Simulation summary

- ion-pair production in the gas phase (e + (CH2SiH3)2 → SiH3CH2CH2SiH2⁺ + H⁻ + e), parent molecule: 1,4-disilabutane: B2GP-PLYP-D3(BJ)//ωB97X-D3(BJ) (remark: not checked against measurements) thermochemical threshold energy at 0 K 9.53 eV
- the gas-phase dissociative electron attachment e⁻ + HSCH2CH2SH → CH2CH2SH + SH⁻, parent molecule: 1,2-ethanedithiol: PBE0-D3(BJ)//ωB97X-D3(BJ) (remark: not checked against measurements) thermochemical threshold energy at 0 K 0.87 eV
- gas-phase dissociative electron attachment e⁻ + Zr(OMe)4 → Zr(OMe)3⁻ + OCH3: B2GP-PLYP-D3(BJ)//ωB97X-D3(BJ) (remark: not checked against measurements) thermochemical threshold energy at 0 K 4.61 eV
- gas-phase dissociative ionization e⁻ + Ta(NtBu)(NEt2) → Ta(NtBu) + NEt2⁺ (rearranged) + 2 e⁻: ωB97M-V//ωB97X-D3(BJ) (remark: not checked against measurements) thermochemical threshold energy at 0 K 8.76 eV
- dissociation of an isolated BrF3 molecule into BrF2 and F⁻ upon capture of a free electron: ωB97M-V//ωB97X-D3(BJ) (remark: not checked against measurements) thermochemical threshold energy at 0 K -1.00 eV
- gas-phase dissociative ionization e⁻ + Ta(OMe)3 → Ta(OMe)2 + OCH3⁺ (rearranged) + 2 e⁻: r2SCAN-D4//ωB97X-D3(BJ) (remark: not checked against measurements; a ground state's spin is unsure) thermochemical threshold energy at 0 K 12.03 eV
- the gas-phase dissociative ionization e⁻ + SiHBr3 → SiBr3 + H⁺ + 2 e⁻: ωB97M-V//ωB97X-D3(BJ) (remark: not checked against measurements) thermochemical threshold energy at 0 K 17.21 eV
- the gas-phase dissociative ionization e⁻ + BMe(NMe3) → B(NMe3)⁺ + CH3 + 2 e⁻: r2SCAN-D4//ωB97X-D3(BJ) (remark: not checked against measurements) thermochemical threshold energy at 0 K 8.73 eV
- dissociative (e,2e) reaction of gas-phase CH2FCN leading to neutral CH2CN and the F⁺ ion, parent molecule: fluoroacetonitrile: r2SCAN-D4//ωB97X-D3(BJ) thermochemical threshold energy at 0 K 21.46 eV
- reaction PF5(g) + e⁻ → PF4⁻(g) + F(g): r2SCAN-D4//ωB97X-D3(BJ) (remark: not checked against measurements) thermochemical threshold energy at 0 K 2.66 eV
- gas-phase dissociative electron attachment e⁻ + EtC≡CEt → CH3CHCCCH2CH3 + H⁻, parent molecule: 3-hexyne: ωB97M-V//ωB97X-D3(BJ) (remark: not checked against measurements) thermochemical threshold energy at 0 K 2.93 eV
- dissociation of an isolated FeOCl molecule into FeCl and O⁻ upon capture of a free electron: ωB97M-V//ωB97X-D3(BJ) (remark: not checked against measurements; unsure, as CCSD(T) disagrees; a ground state's spin is unsure) thermochemical threshold energy at 0 K 2.96 eV
- the gas-phase ion-pair formation e⁻ + AsMe → As⁻ + CH3⁺ + e⁻: B2GP-PLYP-D3(BJ)//ωB97X-D3(BJ) (remark: not checked against measurements) thermochemical threshold energy at 0 K 11.37 eV
- the gas-phase dissociative ionization e⁻ + Si2H5(NiPr2) → NiPr2 + Si2H5⁺ + 2 e⁻, parent molecule: (diisopropylamino)disilane: ωB97M-V//ωB97X-D3(BJ) (remark: not checked against measurements) thermochemical threshold energy at 0 K 11.18 eV
- dissociation of an isolated SOF molecule into SO and F⁻ upon capture of a free electron: B2GP-PLYP-D3(BJ)//ωB97X-D3(BJ) (remark: not checked against measurements) thermochemical threshold energy at 0 K 0.18 eV
- gas-phase dissociative electron attachment e⁻ + Sb(OEt)3 → Sb(OEt)2 + OEt⁻: PBE0-D3(BJ)//ωB97X-D3(BJ) (remark: not checked against measurements) thermochemical threshold energy at 0 K 1.58 eV